Computed values

According to MACE-MPA-0 (machine-learned potential), LaReIn5 (space group P4/mmm, #123) has a wavenumber of the lowest-lying optical phonon at the Brillouin zone centre (negative if imaginary) of 59.21 cm⁻¹.
At the LDA level, CdGe2ZnO4 (space group Cmmm, #65) shows a cell volume per atom of 11.8 Å³ per atom.
According to PBE+U, NiZn3Mn8O16 (space group P-4m2) has an enthalpy of formation of -1.89 eV atom⁻¹.
According to PBEsol, RbCoBiCl6 (space group P312, #149) (ferromagnetic order) has an enthalpy of formation of -1.09 eV atom⁻¹.
At the PBEsol level, TaVCo4Mo2 (space group P-4m2) shows an enthalpy of formation of 0.09 eV atom⁻¹.
At the PBEsol level, Hg2BiSbO6 (space group R-3) shows an average electron effective mass of 0.56 m_e.
According to HSE06+D3(BJ), Pt5Se6Te4 (space group P-3m1, #164) (under uniaxial strain of +0.75% in the [1-100] direction) has a D(E) averaged from about 0.4 eV below to about 0.4 eV above E_F of 0.271 states/eV per atom.
At the PBEsol level, MgLaZn2In (space group F222, #22) (ordered F222 structure) shows an enthalpy of formation of -0.35 eV atom⁻¹.